DFT results

CrWB8 (C2/m, #12); PET-OMat-S (machine-learned potential); lowest ω_opt(Γ) (< 0 if imaginary): 200.3 1/cm